Calculated properties

NbMoIrAg in Pmm2; LDA; density 13.27 g/cm³; mean distance to the nearest neighbour 2.764 Å; lattice constant a 2.767 Å; lattice constant b 4.500 Å; lattice constant c 4.912 Å; mean distance from the Nb site to its 12 nearest neighbours 2.789 Å
ordered MoSe₁.₅Te₀.₅ in P3m1; PBE+D3(BJ); density 7.415 g/cm³; mean distance to the nearest neighbour 2.561 Å; lattice constant a 3.331 Å; lattice constant c 12.97 Å; mean distance from the Mo site to its 6 nearest neighbours 2.576 Å